the reaction NH3* + F* → NH2* + HF* on Mo(110) precovered with 10.7 F per nm², 1.12 nm² cell by harmonic transition-state theory on rev-vdW-DF2 (remark: this method missed its lab check on clean surfaces' barriers; the layer rearranges into a higher form than its reference, and a lower one may exist; the layer has a lower arrangement that the search missed) -> log10 of the forward rate coefficient in s⁻¹ per surface site at 200 °C, for unit coverages of the reactants 1.7, log10 of the forward rate coefficient in s⁻¹ per surface site at 300 °C, for unit coverages of the reactants 3.6, log10 of the forward rate coefficient in s⁻¹ per surface site at 400 °C, for unit coverages of the reactants 4.9
Al(CH3)3* → Al(CH3)2* + CH3* on Al/Co-terminated CoAl(110) by harmonic transition-state theory on RPBE//rev-vdW-DF2 (remark: it probably has a faster way to split; DFT didn't follow the whole path) -> log10 of the forward rate coefficient in s⁻¹ at 200 °C 11.5, log10 of the forward rate coefficient in s⁻¹ at 300 °C 11.7, log10 of the forward rate coefficient in s⁻¹ at 400 °C 11.8, lg(k_rev/s⁻¹) at 300 °C, site-normalised, unit coverages 3.9, log10 of the reaction probability per incident gas molecule at 300 °C -5.9
Al(CH3)Cl2(ads) → Al(CH3)Cl(ads) + Cl(ads) on Al-terminated RuAl(100) by harmonic transition-state theory on optB88-vdW//rev-vdW-DF2 (remark: the same calculation in rev-vdW-DF2 missed its lab check on barriers) -> log10 of the forward rate coefficient in s⁻¹ at 200 °C 7.9, log10 of the forward rate coefficient in s⁻¹ at 300 °C 8.8, log10 of the forward rate coefficient in s⁻¹ at 400 °C 9.5, lg(k_rev/s⁻¹) at 300 °C, site-normalised, unit coverages 11.7, log10 of the reaction probability per incident gas molecule at 300 °C 0.0
the reaction SiHI2* → SiI2* + H* on Ru/Si-terminated CsCl-type RuSi(110) by harmonic transition-state theory on r2SCAN+rVV10//rev-vdW-DF2 (remark: the same calculation in rev-vdW-DF2 missed its lab check on barriers) -> log10 of the forward rate coefficient in s⁻¹ at 200 °C 5.1, log10 of the forward rate coefficient in s⁻¹ at 300 °C 6.6, log10 of the forward rate coefficient in s⁻¹ at 400 °C 7.7, lg(k_rev/s⁻¹) at 300 °C, site-normalised, unit coverages 10.9
CH2(ads) → CH(ads) + H(ads) on Al-terminated Al3Ti(110) by harmonic transition-state theory on RPBE//rev-vdW-DF2 -> log10 of the forward rate coefficient in s⁻¹ at 200 °C 6.6, log10 of the forward rate coefficient in s⁻¹ at 300 °C 7.7, log10 of the forward rate coefficient in s⁻¹ at 400 °C 8.5, lg(k_rev/s⁻¹) at 300 °C, site-normalised, unit coverages 11.0
RuO4* → RuO3* + O* on Ru(0001) precovered with 7.9 CO/nm², 1.02 nm² of surface per periodic cell by harmonic transition-state theory on rev-vdW-DF2 (remark: this method missed its lab check on clean surfaces' barriers; a bond is so stretched that an adsorbate may be little more than its pieces; an adsorbed state may be short-lived; it may split as it lands; a ligand has nearly left the adsorbed molecule) -> log10 of the forward rate coefficient in s⁻¹ at 200 °C 13.0, log10 of the forward rate coefficient in s⁻¹ at 300 °C 12.9, log10 of the forward rate coefficient in s⁻¹ at 400 °C 12.8
iodine transfer from adsorbed SiI2CH3 to the Si-terminated TiSi(210) surface (b < c < a setting) to form adsorbed SiICH3 by harmonic transition-state theory on optB88-vdW//rev-vdW-DF2 (remark: the same calculation in rev-vdW-DF2 missed its lab check on barriers) -> log10 of the forward rate coefficient in s⁻¹ at 200 °C 12.3, log10 of the forward rate coefficient in s⁻¹ at 300 °C 12.4, log10 of the forward rate coefficient in s⁻¹ at 400 °C 12.5, lg(k_rev/s⁻¹) at 300 °C, site-normalised, unit coverages 12.8
elementary step Al(N(CH3)2)3* + ScI3* → Al(N(CH3)2)3I* + ScI2* on Al3Sc(111) with mixed Al/Sc termination by harmonic transition-state theory on rev-vdW-DF2 (remark: this method missed its lab check on barriers) -> log10 of the forward rate coefficient in s⁻¹ per surface site at 200 °C, for unit coverages of the reactants -1.3, log10 of the forward rate coefficient in s⁻¹ per surface site at 300 °C, for unit coverages of the reactants 1.0, log10 of the forward rate coefficient in s⁻¹ per surface site at 400 °C, for unit coverages of the reactants 2.6, lg(k_rev/s⁻¹) at 300 °C, site-normalised, unit coverages 12.4
the reaction NH3* + I* → NH2* + HI* on Rh(111) by harmonic transition-state theory on r2SCAN+rVV10//rev-vdW-DF2 (remark: the same calculation in rev-vdW-DF2 missed its lab check on barriers; only an estimate, as no saddle converged; the slab's lower magnetic state isn't used) -> log10 of the forward rate coefficient in s⁻¹ per surface site at 200 °C, for unit coverages of the reactants -14.4, log10 of the forward rate coefficient in s⁻¹ per surface site at 300 °C, for unit coverages of the reactants -9.5, log10 of the forward rate coefficient in s⁻¹ per surface site at 400 °C, for unit coverages of the reactants -6.1, lg(k_rev/s⁻¹) at 300 °C, site-normalised, unit coverages 9.3
the reaction SiHCH3* → CH3* + SiH* on Si-terminated ZrSi2(021) (axes c < a < b) by harmonic transition-state theory on RPBE//rev-vdW-DF2 -> log10 of the forward rate coefficient in s⁻¹ at 200 °C -3.7, log10 of the forward rate coefficient in s⁻¹ at 300 °C -0.9, log10 of the forward rate coefficient in s⁻¹ at 400 °C 1.1, lg(k_rev/s⁻¹) at 300 °C, site-normalised, unit coverages -3.3
reaction CuO(hfac)* → Cu(hfac)* + O* on Cu(111), hfac: hexafluoroacetylacetonate by harmonic transition-state theory on optB88-vdW//rev-vdW-DF2 (remark: the same calculation in rev-vdW-DF2 missed its lab check on barriers) -> log10 of the forward rate coefficient in s⁻¹ at 200 °C 7.8, log10 of the forward rate coefficient in s⁻¹ at 300 °C 8.6, log10 of the forward rate coefficient in s⁻¹ at 400 °C 9.1, lg(k_rev/s⁻¹) at 300 °C, site-normalised, unit coverages 10.4
dissociation of Al(N(CH3)2)Cl* into AlCl* and N(CH3)2* on Al-terminated γ-TiAl(110) by harmonic transition-state theory on rev-vdW-DF2 (remark: this method missed its lab check on barriers) -> log10 of the forward rate coefficient in s⁻¹ at 200 °C 4.0, log10 of the forward rate coefficient in s⁻¹ at 300 °C 5.6, log10 of the forward rate coefficient in s⁻¹ at 400 °C 6.8, lg(k_rev/s⁻¹) at 300 °C, site-normalised, unit coverages 8.8